gallium arsenide (GaAs) [#216], Ga vacancy at the Ga-type core of the Frank partial of vacancy character, Burgers vector b = 1/3⟨111⟩, dislocation line ∥ ⟨110⟩, stacking fault plane (111), most stable core found, defect spacing along the line 16.0 Å | r2SCAN (remark: this method missed its lab check in Si; includes the potential of a charged line, which depends on the cell; may include the metastable core's own relaxation) | binding energy to the dislocation (positive = attractive) at a Fermi level 0.09 eV above the VBM: 2.85 eV | binding energy to the dislocation (positive = attractive) at a Fermi level 0.85 eV above the VBM: 2.00 eV
aluminum (Al) [#225], substitutional Zr on the Al site at the 1/2⟨110⟩ 60° dislocation, b = 1/2⟨110⟩, line direction ⟨110⟩, slip plane (111), defect spacing of 8.5 Å along the line | RPBE on PBEsol geometries (remark: the same calculation in r2SCAN missed its lab check) | defect–dislocation binding energy, positive for attraction: 0.21 eV
GaP [F-43m], In on Ga's site at the Ga core of the 90° Shockley partial, Burgers vector 1/6⟨112⟩, line along ⟨110⟩, glide plane (111), core structure: glide set, with the double-period reconstruction, one defect per 15.4 Å of line | r2SCAN (remark: this method missed its lab check in Si) | dislocation binding energy of the defect with charge 0, positive if attractive: 0.32 eV
silicon carbide (SiC) [#186], substitutional Mg on the Si site at the C core of the basal 90° Shockley partial dislocation, 4H polytype, Burgers vector 1/3⟨1-100⟩, line along ⟨11-20⟩, glide plane (0001), core structure: glide set, with the single-period reconstruction, one defect per 12.3 Å of line | HSE06 on r²SCAN geometries (remark: the same calculation in r2SCAN missed its lab check in Si) | binding energy to the dislocation (positive = attractive) at a Fermi level 0.51 eV above the VBM: 2.13 eV | binding energy to the dislocation (positive = attractive) at a Fermi level 2.61 eV above the VBM: 0.98 eV
Si [Fd-3m], Re on Si's site at the 90° Shockley partial, Burgers vector 1/6⟨112⟩, line along ⟨110⟩, glide plane (111), core structure: glide set, with the double-period reconstruction, one defect per 15.4 Å of line | r2SCAN (remark: this method missed its lab check) | dislocation binding energy of the defect with charge -1, positive if attractive: 0.84 eV | dislocation binding energy of the defect with charge 0, positive if attractive: 0.85 eV
zinc telluride (ZnTe) [#216], sodium on the zinc sublattice at the Zn-core 30° Shockley partial dislocation, Burgers vector 1/6⟨112⟩, line along ⟨110⟩, glide plane (111), core structure: glide set, unreconstructed, one defect per 17.3 Å of line | r2SCAN (remark: this method missed its lab check in Si; includes the potential of a charged line, which depends on the cell) | dislocation binding energy of the defect with charge -1, positive if attractive: 0.93 eV
tungsten (W) [#229], Co_W at a ⟨100⟩-type edge dislocation, b = ⟨100⟩, line direction ⟨011⟩, slip plane (011), defect spacing of 8.9 Å along the line | PBEsol (remark: the same calculation in r2SCAN missed its lab check) | defect–dislocation binding energy, positive for attraction: 2.53 eV
aluminum arsenide (AlAs) [#216], boron on the aluminum sublattice at the Al-core 90° Shockley partial dislocation, Burgers vector 1/6⟨112⟩, line along ⟨110⟩, glide plane (111), core structure: glide set, with the double-period reconstruction, one defect per 16.1 Å of line | HSE06 on r²SCAN geometries (remark: the same calculation in r2SCAN missed its lab check in Si) | dislocation binding energy of the defect with charge 0, positive if attractive: 0.59 eV